{"compound": "Al4P3As", "space_group": "P3m1", "method": "GFN1-xTB (tight binding)", "volume per atom [A^3/atom]": 21.5}
{"compound": "orthorhombic Ni2Al", "space_group": "Cmc21, #36", "method": "optB86b-vdW", "volume per atom [A^3/atom]": 11.8}
{"compound": "Y4AsP2Se", "space_group": "P2/m", "method": "MACE-MPA-0 (machine-learned potential)", "frequency of the lowest Γ-point optical mode (negative values denote imaginary frequencies) [cm⁻¹]": 93.45}
{"compound": "BaIr2Si2", "space_group": "I4/mmm", "method": "TM", "DOS within ~0.2 eV of E_F [states/eV per atom]": 0.254}
{"compound": "rhombohedral KHI2", "space_group": "R-3m, #166", "method": "r2SCAN", "remark": "doubtful: two programs disagree under PBEsol; without LO-TO splitting", "highest optical phonon frequency at Γ [cm⁻¹]": 728}
{"compound": "rhombohedral ordered NiGeS0.5Te1.5", "space_group": "R3m, #160", "method": "r2SCAN", "density [g/cm3]": 6.154, "⟨d_NN⟩ [angstrom]": 2.517, "unit-cell parameter a [angstrom]": 3.825, "cell parameter along the c axis [angstrom]": 43.28, "mean distance between the Ni site and its first-shell neighbors [angstrom]": 2.470}
{"compound": "hexagonal Sn2S", "space_group": "P63/mmc, #194", "method": "HSE12", "remark": "without LO-TO splitting", "highest optical phonon frequency at Γ [cm⁻¹]": 151}
{"compound": "Heusler NbRu2Ga", "space_group": "Fm-3m", "method": "optPBE-vdW", "DOS within ~0.4 eV of E_F [states/eV per atom]": 0.149}